Relaxed structures from a DFT study of Ru on Si's site at the Lomer edge dislocation in Si (Fd-3m)

They can include metastable forms and reference structures, such as a clean host or a free molecule. Learned potentials proposed many of the starting structures, and made any amorphous part.

The defect in the dipole's cell (RuSi559), relaxed in r2SCAN:
560
Lattice="19.118 -19.3038 -1.9265 19.1181 19.3038 1.9234 0 0 15.3992" pbc="T T T"
Si 19.193 -17.247 -0.002
Si 21.211 -15.864 -0.002
Si 17.384 -15.839 -0.002
Si 15.89 -11.676 -0.001
Si 19.625 -11.737 -0.002
Si 23.466 -11.731 -0.002
Si 12.122 -11.554 -0.003
Si 25.447 -10.368 -0.002
Si 10.191 -10.287 -0.001
Si 14.046 -10.289 -0.002
Si 17.78 -10.315 -0.002
Si 21.549 -10.343 -0.002
Si 8.272 -6.469 0
Si 12.114 -6.466 -0.001
Si 15.828 -6.3 -0.002
Si 19.531 -6.188 -0.002
Si 23.398 -6.164 -0.002
Si 27.352 -6.036 -0.002
Si 31.276 -6.036 -0.002
Si 10.193 -5.234 -0.001
Si 6.489 -5.02 -0.001
Si 13.898 -5.017 -0.002
Si 17.582 -4.805 -0.004
Si 21.397 -4.802 -0.001
Si 25.291 -4.739 -0.002
Si 33.337 -4.739 -0.002
Si 29.315 -4.574 -0.001
Si 9.003 -1.24 -0.001
Si 11.386 -1.24 0
Si 5.407 -0.763 0
Si 14.985 -0.757 -0.002
Si 1.535 -0.707 0
Si 18.873 -0.679 -0.013
Si 22.739 -0.667 0
Si 35.896 -0.664 -0.003
Si 26.683 -0.564 0.008
Si 31.951 -0.54 -0.003
Si 18.846 -18.59 1.923
Si 17.575 -14.483 1.923
Si 21.391 -14.493 1.923
Si 19.528 -13.104 1.923
Si 23.393 -13.134 1.922
Si 15.822 -12.989 1.923
Si 10.193 -9.007 1.925
Si 14.049 -9.004 1.923
Si 17.781 -8.978 1.923
Si 21.55 -8.952 1.923
Si 25.448 -8.933 1.923
Si 29.313 -8.927 1.923
Si 8.258 -7.746 1.923
Si 12.124 -7.741 1.924
Si 15.893 -7.615 1.922
Si 19.626 -7.557 1.923
Si 23.469 -7.567 1.923
Si 27.376 -7.483 1.923
Si 10.193 -3.989 1.925
Si 6.582 -3.719 1.924
Si 13.807 -3.715 1.923
Si 17.397 -3.442 1.916
Si 21.22 -3.429 1.922
Si 25.169 -3.344 1.925
Si 33.462 -3.34 1.922
Si 29.319 -3.116 1.927
Si 8.505 -2.474 1.923
Si 11.882 -2.474 1.925
Si 4.984 -2.097 1.925
Si 15.404 -2.091 1.922
Si 19.211 -2.033 1.917
Si 23.066 -2.019 1.924
Si 35.567 -2.018 1.922
Si 27.071 -1.906 1.932
Si 31.566 -1.893 1.923
Si 7.936 1.898 1.924
Si 12.45 1.898 1.924
Si 3.934 2.024 1.924
Si 16.453 2.027 1.923
Si 20.312 2.06 1.929
Si 24.108 2.088 1.921
Si 34.515 2.103 1.921
Si 27.618 2.482 1.924
Si 30.995 2.481 1.921
Si 10.192 3.112 1.924
Si 6.04 3.345 1.924
Si 14.345 3.345 1.924
Si 18.294 3.441 1.921
Si 22.128 3.452 1.909
Si 25.694 3.722 1.923
Si 32.918 3.725 1.921
Si 29.308 3.996 1.922
Si 8.256 7.484 1.924
Si 12.13 7.484 1.924
Si 16.036 7.573 1.925
Si 19.884 7.556 1.919
Si 23.605 7.62 1.919
Si 27.378 7.753 1.924
Si 10.193 8.927 1.924
Si 14.056 8.936 1.924
Si 17.958 8.953 1.921
Si 21.721 8.986 1.921
Si 25.45 9.008 1.919
Si 23.679 12.996 1.923
Si 16.111 13.137 1.924
Si 19.974 13.11 1.923
Si 18.111 14.499 1.924
Si 21.926 14.489 1.923
Si 19.195 -17.247 3.848
Si 21.212 -15.864 3.848
Si 17.386 -15.839 3.848
Si 15.89 -11.676 3.849
Si 19.625 -11.736 3.848
Si 23.466 -11.731 3.847
Si 12.125 -11.551 3.849
Si 25.447 -10.368 3.848
Si 10.192 -10.288 3.849
Si 14.049 -10.286 3.849
Si 17.78 -10.314 3.849
Si 21.549 -10.343 3.848
Si 8.27 -6.472 3.849
Si 12.115 -6.466 3.848
Si 15.829 -6.299 3.846
Si 19.531 -6.188 3.847
Si 23.397 -6.165 3.848
Si 27.352 -6.036 3.848
Si 31.277 -6.037 3.849
Si 10.191 -5.236 3.849
Si 6.489 -5.021 3.849
Si 13.898 -5.016 3.848
Si 17.583 -4.803 3.844
Si 21.396 -4.801 3.847
Si 25.291 -4.741 3.849
Si 33.337 -4.74 3.847
Si 9.002 -1.241 3.849
Si 11.384 -1.24 3.849
Si 5.408 -0.763 3.849
Si 14.979 -0.759 3.848
Si 1.537 -0.707 3.849
Si 18.854 -0.703 3.849
Si 22.727 -0.665 3.848
Si 35.9 -0.664 3.847
Si 26.67 -0.547 3.85
Si 31.959 -0.542 3.848
Si 7.543 0.547 3.849
Si 12.843 0.548 3.849
Si 3.601 0.67 3.849
Si 16.788 0.673 3.848
Si 20.664 0.717 3.849
Si 24.538 0.764 3.848
Si 34.093 0.769 3.847
Si 28.121 1.247 3.847
Si 30.502 1.248 3.847
Si 10.193 4.573 3.849
Si 6.167 4.743 3.849
Si 14.22 4.742 3.849
Si 18.115 4.809 3.848
Si 21.935 4.813 3.842
Si 25.606 5.025 3.846
Si 33.013 5.027 3.846
Si 29.311 5.242 3.847
Si 8.23 6.036 3.849
Si 12.156 6.036 3.849
Si 16.112 6.168 3.848
Si 19.982 6.192 3.846
Si 23.68 6.313 3.846
Si 27.389 6.475 3.847
Si 31.231 6.478 3.847
Si 17.957 10.344 3.848
Si 21.722 10.321 3.847
Si 25.452 10.293 3.846
Si 14.058 10.37 3.849
Si 16.039 11.733 3.848
Si 19.877 11.742 3.848
Si 23.611 11.683 3.847
Si 12.132 11.82 3.85
Si 22.115 15.846 3.848
Si 18.289 15.87 3.848
Si 20.306 17.253 3.848
Si 29.316 -4.576 3.85
Si 18.846 -18.59 5.773
Si 17.575 -14.483 5.773
Si 21.391 -14.493 5.773
Si 19.528 -13.104 5.773
Si 23.393 -13.133 5.772
Si 15.823 -12.989 5.774
Si 10.193 -9.007 5.774
Si 14.051 -9.001 5.774
Si 17.781 -8.977 5.773
Si 21.549 -8.951 5.773
Si 25.448 -8.933 5.773
Si 29.313 -8.927 5.772
Si 8.259 -7.746 5.776
Si 12.125 -7.741 5.773
Si 15.896 -7.611 5.774
Si 19.626 -7.555 5.773
Si 23.468 -7.567 5.773
Si 27.376 -7.484 5.772
Si 10.193 -3.989 5.773
Si 6.582 -3.719 5.774
Si 13.806 -3.715 5.774
Si 17.391 -3.452 5.773
Si 21.218 -3.432 5.773
Si 25.166 -3.341 5.772
Si 33.463 -3.341 5.772
Si 29.316 -3.112 5.773
Si 8.504 -2.474 5.773
Si 11.882 -2.474 5.774
Si 4.984 -2.097 5.774
Si 15.403 -2.092 5.773
Si 19.202 -2.048 5.774
Si 23.059 -2.018 5.772
Si 35.567 -2.018 5.772
Si 27.063 -1.897 5.773
Si 31.567 -1.894 5.772
Si 7.937 1.898 5.774
Si 12.45 1.898 5.774
Si 3.935 2.024 5.774
Si 16.453 2.025 5.773
Si 20.313 2.059 5.772
Si 24.11 2.096 5.773
Si 34.518 2.103 5.772
Si 27.623 2.481 5.772
Si 31 2.481 5.772
Si 10.193 3.112 5.774
Si 6.041 3.345 5.774
Si 14.345 3.344 5.774
Si 18.294 3.44 5.773
Si 22.124 3.459 5.774
Si 25.701 3.725 5.772
Si 32.921 3.727 5.772
Si 29.312 3.996 5.772
Si 8.256 7.484 5.774
Si 12.131 7.483 5.774
Si 16.039 7.57 5.774
Si 19.883 7.559 5.773
Si 23.611 7.624 5.772
Si 27.379 7.749 5.773
Si 10.194 8.926 5.774
Si 14.058 8.934 5.774
Si 17.958 8.954 5.774
Si 21.722 8.986 5.773
Si 25.454 9.011 5.773
Si 23.679 12.995 5.772
Si 16.111 13.137 5.773
Si 19.974 13.11 5.773
Si 18.111 14.499 5.773
Si 21.926 14.489 5.773
Si 19.194 -17.247 7.698
Si 21.211 -15.864 7.698
Si 17.385 -15.839 7.698
Si 15.89 -11.675 7.699
Si 19.624 -11.736 7.698
Si 23.466 -11.731 7.697
Si 12.122 -11.553 7.7
Si 25.447 -10.368 7.697
Si 10.192 -10.287 7.698
Si 14.047 -10.288 7.699
Si 17.78 -10.314 7.698
Si 21.548 -10.343 7.697
Si 8.272 -6.469 7.699
Si 12.115 -6.466 7.699
Si 15.83 -6.298 7.701
Si 19.531 -6.188 7.699
Si 23.397 -6.164 7.698
Si 27.352 -6.036 7.696
Si 31.277 -6.037 7.696
Si 10.193 -5.234 7.699
Si 6.489 -5.02 7.699
Si 13.898 -5.016 7.699
Si 17.583 -4.802 7.702
Si 21.396 -4.801 7.699
Si 25.291 -4.741 7.696
Si 33.337 -4.739 7.697
Si 29.316 -4.576 7.695
Si 9.002 -1.241 7.698
Si 11.384 -1.241 7.699
Si 5.408 -0.763 7.699
Si 14.979 -0.759 7.698
Si 1.537 -0.707 7.699
Si 18.853 -0.702 7.699
Si 22.727 -0.665 7.697
Si 35.9 -0.664 7.697
Si 26.67 -0.547 7.696
Si 31.959 -0.542 7.697
Si 7.543 0.547 7.699
Si 12.843 0.548 7.699
Si 3.601 0.67 7.699
Si 16.787 0.673 7.699
Si 20.664 0.717 7.696
Si 24.537 0.764 7.698
Si 34.093 0.769 7.696
Si 28.121 1.247 7.696
Si 30.502 1.248 7.698
Si 10.193 4.573 7.699
Si 6.167 4.743 7.699
Si 14.22 4.742 7.699
Si 18.115 4.809 7.698
Si 21.935 4.813 7.705
Si 25.606 5.025 7.697
Si 33.013 5.027 7.698
Si 29.311 5.242 7.697
Si 8.23 6.036 7.699
Si 12.156 6.036 7.699
Si 16.112 6.169 7.699
Si 19.982 6.193 7.701
Si 23.679 6.313 7.699
Si 27.389 6.475 7.698
Si 31.231 6.477 7.697
Si 17.957 10.345 7.699
Si 21.721 10.321 7.698
Si 25.452 10.293 7.7
Si 14.058 10.369 7.698
Si 16.038 11.734 7.699
Si 19.877 11.743 7.698
Si 23.611 11.683 7.698
Si 12.133 11.819 7.699
Si 22.115 15.846 7.698
Si 18.29 15.87 7.698
Si 20.306 17.253 7.698
Si 18.843 -18.59 9.623
Si 17.573 -14.483 9.623
Si 21.39 -14.494 9.623
Si 19.526 -13.104 9.623
Si 23.392 -13.134 9.622
Si 15.821 -12.988 9.624
Si 10.193 -9.007 9.624
Si 14.049 -9.003 9.624
Si 17.782 -8.978 9.623
Si 21.55 -8.952 9.622
Si 25.448 -8.933 9.622
Si 29.313 -8.927 9.622
Si 8.26 -7.744 9.624
Si 12.125 -7.741 9.624
Si 15.894 -7.615 9.624
Si 19.627 -7.556 9.623
Si 23.469 -7.567 9.622
Si 27.376 -7.483 9.622
Si 10.194 -3.989 9.624
Si 6.583 -3.719 9.624
Si 13.807 -3.715 9.624
Si 17.398 -3.441 9.63
Si 21.22 -3.428 9.624
Si 25.169 -3.343 9.619
Si 33.462 -3.34 9.622
Si 29.319 -3.116 9.618
Si 8.505 -2.474 9.624
Si 11.883 -2.474 9.624
Si 4.984 -2.096 9.624
Si 15.404 -2.091 9.624
Si 19.211 -2.031 9.631
Si 23.066 -2.019 9.62
Si 35.566 -2.018 9.622
Si 27.071 -1.905 9.614
Si 31.566 -1.893 9.622
Si 7.936 1.897 9.624
Si 12.449 1.898 9.624
Si 3.934 2.024 9.624
Si 16.453 2.027 9.624
Si 20.312 2.061 9.616
Si 24.108 2.088 9.625
Si 34.516 2.103 9.622
Si 27.619 2.481 9.62
Si 30.996 2.481 9.624
Si 10.192 3.112 9.624
Si 6.041 3.345 9.624
Si 14.344 3.345 9.624
Si 18.293 3.442 9.625
Si 22.128 3.453 9.638
Si 25.695 3.722 9.621
Si 32.918 3.726 9.623
Si 29.308 3.996 9.623
Si 8.256 7.484 9.624
Si 12.13 7.484 9.623
Si 16.036 7.573 9.622
Si 19.884 7.557 9.627
Si 23.605 7.62 9.627
Si 27.378 7.753 9.621
Si 10.193 8.927 9.623
Si 14.057 8.936 9.623
Si 17.958 8.953 9.625
Si 21.721 8.985 9.624
Si 25.45 9.009 9.626
Si 23.679 12.996 9.623
Si 16.111 13.137 9.624
Si 19.974 13.111 9.623
Si 18.111 14.5 9.623
Si 21.926 14.49 9.623
Si 19.189 -17.246 11.548
Si 21.208 -15.864 11.547
Si 17.378 -15.839 11.547
Si 15.891 -11.675 11.548
Si 19.625 -11.736 11.548
Si 23.466 -11.731 11.547
Si 12.123 -11.551 11.548
Si 25.447 -10.368 11.547
Si 10.19 -10.288 11.549
Si 14.047 -10.288 11.548
Si 17.781 -10.314 11.548
Si 21.549 -10.343 11.547
Si 8.272 -6.469 11.549
Si 12.115 -6.466 11.548
Si 15.828 -6.3 11.549
Si 19.531 -6.188 11.548
Si 23.398 -6.164 11.547
Si 27.352 -6.036 11.547
Si 31.276 -6.036 11.547
Si 10.192 -5.234 11.549
Si 6.489 -5.02 11.549
Si 13.898 -5.016 11.549
Si 17.582 -4.805 11.549
Si 21.397 -4.802 11.548
Si 25.291 -4.739 11.546
Si 33.337 -4.739 11.547
Si 29.315 -4.574 11.546
Si 9.003 -1.24 11.548
Si 11.386 -1.24 11.549
Si 5.407 -0.763 11.549
Si 14.984 -0.757 11.548
Si 1.535 -0.707 11.549
Si 22.74 -0.667 11.546
Si 35.897 -0.664 11.547
Si 26.683 -0.563 11.539
Si 31.951 -0.54 11.548
Si 7.543 0.547 11.549
Si 12.845 0.549 11.549
Si 3.6 0.67 11.549
Si 20.707 0.742 11.543
Si 24.564 0.746 11.538
Si 34.088 0.769 11.546
Si 28.109 1.249 11.548
Si 30.491 1.251 11.55
Si 10.192 4.574 11.548
Si 6.166 4.743 11.548
Si 14.217 4.744 11.548
Si 18.11 4.82 11.543
Si 25.597 5.036 11.536
Si 33.011 5.028 11.547
Si 29.302 5.242 11.548
Si 8.229 6.037 11.549
Si 12.154 6.037 11.548
Si 16.107 6.173 11.546
Si 27.384 6.479 11.545
Si 31.226 6.475 11.549
Si 17.957 10.346 11.549
Si 21.722 10.322 11.548
Si 25.455 10.296 11.548
Si 14.058 10.37 11.548
Si 16.038 11.734 11.548
Si 19.878 11.743 11.548
Si 23.611 11.684 11.547
Si 12.132 11.82 11.548
Si 22.115 15.846 11.548
Si 18.289 15.87 11.548
Si 20.306 17.253 11.548
Si 18.873 -0.677 11.562
Si 16.792 0.679 11.551
Si 21.936 4.76 11.617
Si 19.991 6.184 11.555
Si 23.658 6.3 11.554
Si 18.843 -18.591 13.473
Si 17.573 -14.483 13.472
Si 21.39 -14.494 13.472
Si 19.526 -13.104 13.472
Si 23.392 -13.134 13.472
Si 15.821 -12.989 13.473
Si 10.192 -9.007 13.473
Si 14.049 -9.003 13.473
Si 17.782 -8.978 13.473
Si 21.55 -8.952 13.472
Si 25.448 -8.932 13.472
Si 29.313 -8.927 13.472
Si 8.26 -7.744 13.474
Si 12.124 -7.742 13.473
Si 15.894 -7.615 13.473
Si 19.627 -7.557 13.472
Si 23.469 -7.566 13.472
Si 27.376 -7.483 13.472
Si 10.193 -3.989 13.474
Si 6.583 -3.718 13.474
Si 13.807 -3.714 13.473
Si 17.396 -3.445 13.472
Si 21.221 -3.431 13.473
Si 25.168 -3.343 13.472
Si 33.461 -3.341 13.472
Si 29.317 -3.115 13.472
Si 8.505 -2.474 13.473
Si 11.882 -2.474 13.474
Si 4.984 -2.097 13.474
Si 15.404 -2.091 13.473
Si 19.209 -2.04 13.473
Si 23.063 -2.019 13.472
Si 35.566 -2.018 13.472
Si 27.068 -1.902 13.473
Si 31.565 -1.894 13.472
Si 7.935 1.898 13.474
Si 12.445 1.898 13.473
Si 3.932 2.024 13.474
Si 16.44 2.03 13.473
Si 20.3 2.108 13.473
Si 24.111 2.058 13.473
Si 34.504 2.104 13.471
Si 27.569 2.475 13.472
Si 30.975 2.491 13.472
Si 10.19 3.112 13.473
Si 6.039 3.345 13.473
Si 14.336 3.348 13.473
Ru 22.142 3.37 13.474
Si 18.264 3.465 13.473
Si 32.906 3.728 13.472
Si 25.64 3.762 13.471
Si 29.27 3.993 13.472
Si 8.256 7.485 13.474
Si 12.131 7.484 13.473
Si 16.038 7.572 13.473
Si 19.883 7.557 13.473
Si 23.611 7.622 13.472
Si 27.375 7.751 13.472
Si 10.194 8.927 13.473
Si 14.058 8.935 13.473
Si 17.959 8.954 13.473
Si 21.723 8.985 13.472
Si 25.451 9.012 13.472
Si 23.68 12.996 13.472
Si 16.111 13.137 13.473
Si 19.974 13.11 13.473
Si 18.111 14.499 13.473
Si 21.926 14.489 13.473
Si 21.936 4.761 15.331
Si 7.543 0.547 15.399
Si 12.845 0.549 15.398
Si 3.6 0.67 15.399
Si 16.792 0.679 15.395
Si 20.706 0.74 15.401
Si 24.564 0.745 15.407
Si 34.088 0.769 15.396
Si 28.109 1.249 15.396
Si 30.491 1.251 15.394
Si 10.192 4.573 15.398
Si 6.166 4.743 15.398
Si 14.217 4.743 15.399
Si 18.111 4.82 15.402
Si 25.598 5.036 15.407
Si 33.011 5.028 15.396
Si 29.302 5.241 15.396
Si 8.229 6.037 15.398
Si 12.154 6.037 15.398
Si 16.107 6.173 15.4
Si 19.992 6.184 15.39
Si 23.658 6.301 15.39
Si 27.384 6.478 15.399
Si 31.226 6.474 15.394
Si 17.957 10.346 15.398
Si 21.722 10.322 15.396
Si 25.455 10.296 15.397
Si 14.058 10.37 15.398
Si 16.038 11.734 15.398
Si 19.878 11.743 15.398
Si 23.611 11.684 15.397
Si 12.132 11.821 15.398
Si 22.115 15.846 15.398
Si 18.289 15.87 15.398
Si 20.306 17.253 15.398
